Simulation summary

compound, system, method, ¹⁷O principal hyperfine coupling constant (smallest in magnitude) [MHz], intermediate-magnitude principal value of the ¹⁷O hyperfine tensor [MHz], ¹⁷O principal hyperfine coupling constant (largest in magnitude) [MHz], A_iso^core(¹⁷O) [MHz]
m-hafnium oxide, "V_Hf-W_Hf pair, charge -3, spin 1/2, about C1 symmetry, nucleus: O with 1 W at 1.81 Å and 1 Hf at 2.06 Å, 1.81 Å from the atom with the most spin", hybrid DFT (HSE06), 2.48, -2.65, 8.13, -1.98